r2SCAN+SOC run on YRuPdSi2 (space group I-4m2), Ga substituting for Si, 1 in 10 (remark: doubtful: it includes the strain energy of another functional's geometry) finished: substitution energy = 0.58 eV
MS1 run on CdAt₃ (space group #5), tellurium on the astatine site (Te_At) (site 1 of 4), substituted fraction x = 1/24 (remark: doubtful: it includes the strain energy of another functional's geometry) finished: substitution energy = 1.66 eV
PET-OMat-S (machine-learned potential) run on Fe5Ge3 (space group P63/mcm), Ni substituting for Fe (8-fold site), 1 in 20 finished: substitution energy = 0.02 eV
SevenNet-0 (machine-learned potential) run on Sc₄FeCo₃ (space group #139), rhodium on the cobalt site (Rh_Co) (site 1 of 2), substituted fraction x = 1/12 finished: substitution energy = -1.34 eV
r2SCAN+SOC run on SrNi₂Si₂N (space group #139), barium on the strontium site (Ba_Sr), substituted fraction x = 1/5 (remark: doubtful: it includes the strain energy of another functional's geometry) finished: substitution energy = 0.54 eV
HSE06 run on ScRhPtSn (space group #119), cobalt on the rhodium site (Co_Rh), substituted fraction x = 1/8 finished: substitution energy = 0.90 eV
PBEsol run on CaMnIn₄S₈ (space group #160), titanium on the indium site (Ti_In) (4-fold site), substituted fraction x = 1/8 (remark: not the ground state) finished: substitution energy = -0.92 eV
LAK run on Co₂AuSn₄ (space group #166), copper on the cobalt site (Cu_Co), substituted fraction x = 1/8 (remark: doubtful: it includes the strain energy of another functional's geometry) finished: substitution energy = -0.54 eV